Calculated properties

Task: estimate the derived from HSE06, and from the study of a defect (r²SCAN, against HSE06's band edges) result for K on Ba's site in Ba2MgH2S2 (I4/mmm).
Answer: ΔE between dopant acceptor level EA and nearest band edge 1.51 eV

Task: estimate the DFT (r2SCAN) result for a (001)-oriented surface of Sc2Hf2ZrSi3 (No. 63).
Answer: E_surf 1.80 J/m^2

Task: estimate the DFT (r2SCAN) result for Hf19C12Te5 (No. 189).
Answer: heat of formation -0.92 eV per atom

Task: estimate the HSE06 with spin-orbit coupling result for In4Al5Sb9 (No. 119).
Answer: theoretical band-gap energy 1.15 eV

Q: What does hybrid DFT (HSE06) give for Ho2Ac(OH)9 (No. 176) (remark: 4f moments left out)?
A: The magnetic moment per atom is 0.00 μB/atom.

Task: estimate the DFT (r2SCAN) result for CaHf3O7 (No. 166).
Answer: V/N 11.6 A^3/atom

Task: estimate the DFT (r2SCAN) result for YCu3S3 (R-3).
Answer: modulus of rigidity 38 GPa and elastic modulus (E) 100 GPa

Task: estimate the DFT (r2SCAN) result for ZnGa2SiN4 (Pmn21).
Answer: magnetic moment per atom 0.00 μB/atom